DFT results

When Au3Bi3In2Sn in P3m1, no. 156 (biaxial ε_∥ = +1%, (0001) plane) is calculated with GGA-PBE (remark: doubtful), the strain energy is 1.014 meV/atom.
We ran rigid-ion Morse (force field) on ordered Mg0.4Zn0.6O in Imm2, no. 44 (+3.6% (010) biaxial strain, out-of-plane dimension fixed) and found that its strain energy is 27.47 meV/atom and its average in-plane stress (tensile positive) is 9.511 GPa.
When A-lanthanum(III) oxide (biaxial ε_∥ = -0.8%, (0001) plane) is calculated with PET-OMAD-S (machine-learned potential) (remark: doubtful: it relaxed to a cell whose proportions differ from the given one's by over 8%), the strain energy is 1.595 meV/atom and the average in-plane stress (tensile positive) is -1.603 GPa.
When Zr3GeO8 in Immm, no. 71 (+2% uniaxial strain parallel to [010]) is calculated with rigid-ion Morse (force field), the strain energy is 7.011 meV/atom and the uniaxial stress σ (positive in tension) is 9.173 GPa.
We ran CHGNet 0.3.0 (machine-learned potential) on spinel MnRh2O4 (biaxial ε_∥ = +1.2%, (001) plane) and found that its strain energy is 0.414 meV/atom and its average in-plane stress (tensile positive) is 0.599 GPa.
When SnSi5 in P21/m, no. 11 (biaxial ε_∥ = -2%, (001) plane) is calculated with LDA, the strain energy is 8.568 meV/atom and the average in-plane stress (tensile positive) is -3.104 GPa.
We ran GGA-PBEsol on beta-quartz silicon dioxide (+2.4% (10-10) biaxial strain, out-of-plane dimension fixed) and found that its strain energy is 14.40 meV/atom and its average in-plane stress (tensile positive) is 7.053 GPa.
When ScTaCl8 in P2, no. 3 (biaxial ε_∥ = +2%, (001) plane) is calculated with HSE (remark: doubtful: it includes the strain energy of another functional's geometry), the strain energy is -3.825 meV/atom.
When tin(II) fluoride (SnF2) in P41212, no. 92 (-0.8% uniaxial strain parallel to [100]) is calculated with WC (remark: doubtful: it includes the strain energy of another functional's geometry), the strain energy is -0.411 meV/atom.
When orthorhombic iron diselenide (+3% uniaxial strain parallel to [001]) is calculated with LDA (remark: doubtful), the strain energy is 9.906 meV/atom and the uniaxial stress σ (positive in tension) is 6.719 GPa.
We ran SevenNet-l3i5 (machine-learned potential) on CdSnO3 in C2/m (+1% biaxial strain in the (010) plane) and found that its strain energy is 1.651 meV/atom and its average in-plane stress (tensile positive) is 1.806 GPa.
We ran CHGNet 0.3.0 (machine-learned potential) on a sheet of In3Al2GaSe6 (+1.5% uniaxial strain along a shortest lattice vector) and found that its strain energy is 0.418 meV/atom and its uniaxial stress (tension positive) is 0.297 N/m.
When Mg2PtO4 in Imma, no. 74 (-2.25% [001] uniaxial strain, lateral dimensions fixed) is calculated with PET-MAD-S 1.6 (machine-learned potential), the strain energy is 3.123 meV/atom and the uniaxial stress σ (positive in tension) is -3.996 GPa.
We ran SevenNet-l3i5+D3(BJ) (machine-learned potential) on zinc-blende aluminum antimonide (biaxial ε_∥ = -1.5%, (001) plane) and found that its strain energy is 2.003 meV/atom and its average in-plane stress (tensile positive) is -0.732 GPa.
We ran GGA-PBE on SnSi7 in R3m (-2% biaxial strain in the (0001) plane) and found that its strain energy is 9.609 meV/atom and its average in-plane stress (tensile positive) is -3.560 GPa.
We ran SevenNet-0 (machine-learned potential) on ilmenite (TiFeO3) (+2% uniaxial strain parallel to [0001]) and found that its strain energy is 1.624 meV/atom and its uniaxial stress σ (positive in tension) is 2.417 GPa.
We ran PET-OMat-S (machine-learned potential) on HfTi5N6 in P2/m (-3.6% biaxial strain in the (001) plane, other dimensions held) and found that its strain energy is 54.32 meV/atom and its average in-plane stress (tensile positive) is -25.98 GPa.
When ordered Sn1.5Ge0.5SiN4 in Pm, no. 6 (biaxial ε_∥ = +2%, (001) plane) is calculated with GGA-PBEsol, the strain energy is 6.002 meV/atom and the average in-plane stress (tensile positive) is 3.667 GPa.
We ran r2SCAN+rVV10 on ZrHf2SSe5 in P3m1 (+0.5% uniaxial strain along [0001]) and found that its strain energy is 0.067 meV/atom and its uniaxial stress σ (positive in tension) is 0.171 GPa.
When ordered Sn1.5Ge1.5N4 in R3, no. 146 (biaxial ε_∥ = +0.8%, (0001) plane) is calculated with PET-MAD-S 1.6 (machine-learned potential), the strain energy is 1.487 meV/atom and the average in-plane stress (tensile positive) is 2.293 GPa.
We ran PET-OMAD-S (machine-learned potential) on Ni2GeSi in Pmn21 (-2% uniaxial strain along [100]) and found that its strain energy is 0.753 meV/atom and its uniaxial stress σ (positive in tension) is -0.963 GPa.
We ran PET-MAD-S 1.6 (machine-learned potential) on InBNSb in P3m1 (-1.2% biaxial strain in the (0001) plane) and found that its strain energy is 3.652 meV/atom and its average in-plane stress (tensile positive) is -2.864 GPa.
When ordered Al0.5In0.5GaO3 in P-3m1, no. 164 (biaxial ε_∥ = +0.75%, (10-10) plane) is calculated with GGA-PBEsol (remark: doubtful: it includes the strain energy of another functional's geometry), the strain energy is 2.485 meV/atom.
When paraelectric antimony sulfide iodide (+2.4% uniaxial strain parallel to [010]) is calculated with r2SCAN+D3(BJ), the strain energy is 2.858 meV/atom and the uniaxial stress σ (positive in tension) is 1.264 GPa.